Simulation summary

crystal, symmetry, method, volume [Å³/atom]
Sr₂HgO₂Cl₂, "C2/m, no. 12", r2SCAN, 22.1
AuIrS2, R-3m, PET-OMat-S (machine-learned potential), 19.6